{"formula": "amorphous Sn60Mg24Ge16 oxide", "xc": "r2SCAN+rVV10", "remark": "a learned potential made the glass; this method failed its lab check; its conductivities tend to be low", "κAF(600 K) [W/(m·K)]": 0.949}